Computed values

tetragonal Ge2S3Se in I-42d was studied in HSEsol, where its net magnetization equals 0.00 μB per atom.

tetragonal AuCsN6Rb2 in P4/nbm was studied in r²SCAN+rVV10, where its net magnetization equals 0.00 μB per atom.

Within r²SCAN+rVV10, diaboleite (Cl2CuH4O4Pb2) is found to have a net magnetization of 0.00 μB per atom.

Within r²SCAN+rVV10, Hg3TaSe2F6 in P-3m1 is found to have a net magnetization of 0.00 μB per atom.

MnNiRh3Ga3 in R-3m was studied in DFT (PBE), where its net magnetization equals 0.00 μB per atom.

Within DFT (PBE), tetragonal K3NO3 in I4cm is found to have a net magnetization of 0.00 μB per atom.

rhombohedral Cl9CsZr2 in R3m was studied in r²SCAN+rVV10, where its net magnetization equals 0.00 μB per atom.

hexagonal MnNiSb in P6_3mc was studied in r2SCAN meta-GGA, where its net magnetization equals 1.37 μB per atom. When MnNiSb (C1b, F-43m) is measured, the saturation moment per atom is 1.3 μB.